Within HSE06 ΔSCF on r²SCAN+rVV10 geometries, an F atom (bonded to Cl; accepting an H bond from O) of intact adsorbed ClF3 on hydroxylated wurtzite ZnO(0001), with 5.6 bridging OH per nm² (coverage 0.92 per nm²) (remark: its lab check passed, but had no case like this; the slab has an unscreened polarization field; partly dissociated, with a bond stretched by over 18%; the slab's own field lowers the top's lines by roughly 0.2 eV against the substrate's; at best metastable, as a reacted form is lower; a bond of the surface opens; less sure, as electrons probably drifted into a level that the hole pulls down) is found to have a F 1s binding energy (referenced to the vacuum level of the adsorbate-free surface, calibrated to one measured line) of 686.45 eV.

Within r²SCAN ΔSCF on r²SCAN+rVV10 geometries, an F atom (bonded to Mo, and to Hf of the surface) of intact adsorbed MoF6 on monoclinic HfO2(-111) fluorinated to 18.3 F atoms/nm² (coverage 0.76 per nm²) (remark: its lab check passed, but had no case like this; the surface is metastable, as it has a lower form; a bond of the surface opens) is found to have a F 1s binding energy (referenced to the vacuum level of the adsorbate-free surface, calibrated to one measured line) of 693.17 eV.

An added F atom (bonded to 1 Al at 1.84 Å; 2.1 Å into the amorphous Al2O3 from the interface) at an O vacancy with added F (charge +1; 2.1 Å into the amorphous Al2O3 from the interface) in a stack of bilayer of a-Al2O3 on top of a-InGaZn4O7 was studied in HSE06 ΔSCF (remark: atoms' shifts narrowly missed their lab check; one small model of the interface), where its core-level F 1s binding energy (on a scale that puts the mean O 1s line of the amorphous Al2O3 at 531 eV, calibrated to one measured line of each element) equals 685.78 eV.

Within PBEsol ΔSCF on r²SCAN+rVV10 geometries, an F atom (bonded to Ge of the surface; F-surface Ge 1.76 Å) of reacted SF4 (split into F2S (on Ge) and 2 × F (on Ge)) on clean Ge(100)-p(2×2) with buckled dimers (coverage 0.78 per nm²) (remark: its lab check passed, but had no case like this; other products may be lower) is found to have a F 1s binding energy (referenced to the vacuum level of the adsorbate-free surface, calibrated to one measured line) of 688.84 eV.

Within r²SCAN ΔSCF on r²SCAN+rVV10 geometries, an F atom (bonded to Si of the surface; F-surface Si 1.61 Å; one of 2 alike) of reacted ClF3 (split into Cl (on Si) and 3 × F (on Si)) on (100) surface of Si0.5Ge0.5 with each dimer capped by OH at silicon and H at germanium, the groups alternating sides along the row (coverage 0.82 per nm²) (remark: one random arrangement of the alloy; other products may be lower) is found to have a F 1s binding energy (referenced to the vacuum level of the adsorbate-free surface, calibrated to one measured line) of 689.47 eV.

Within PBEsol ΔSCF on r²SCAN+rVV10 geometries, an F atom (in F5Mo; bonded to Mo, and to In of the surface; F-Mo 1.93 Å, F-surface In 2.30 Å; one of 2 alike) of reacted MoF6 (split into F5MoO (with O from the slab, on In) and F (on In)) on clean (111) facet of bixbyite-structured In2O3 (coverage 0.56 per nm²) (remark: its lab check passed, but had no case like this; other products may be lower; less sure, as electrons probably drifted into a level that the hole pulls down) is found to have a F 1s binding energy (referenced to the vacuum level of the adsorbate-free surface, calibrated to one measured line) of 691.03 eV.

An F atom (bonded to W; F-W 1.83 Å) of intact adsorbed WF6 on F/AlN(0001) at θ = 0.75 F per surface Al (coverage 1.00 per nm²) was studied in r²SCAN ΔSCF on r²SCAN+rVV10 geometries (remark: its lab check passed, but had no case like this; the slab has an unscreened polarization field; the slab's own field lowers the top's lines by roughly 0.55 eV against the substrate's; a bond of the surface opens; less sure, as electrons probably drifted into a level that the hole pulls down), where its F 1s binding energy (referenced to the vacuum level of the adsorbate-free surface, calibrated to one measured line) equals 692.82 eV.